With r²SCAN+rVV10, we obtain for a short-circuited TiN(111)/Hf0.5Zr0.5O2(001)/TiN(111) capacitor with a polar Pca2_1 film and Ti-terminated electrodes (8 cation planes thick, ordered alloy, rock-salt TiN strained to fit the film, abrupt single-domain model, polarization counted from cubic fluorite, with La in place of all the outermost cations and 1/2 O removed for each outermost cation at its top interface, polarized away from the top interface, at the interface that the polarization points toward) (remark: not checked against measurements; the film became distorted at an interface; the film reconstructed here) an areal density of Zr(film)–Ti(electrode) contacts of 13.9 per nm², a shortest Zr(film)–Ti(electrode) distance of 2.90 Å and an average Zr(film)–Ti(electrode) bond length of 3.38 Å.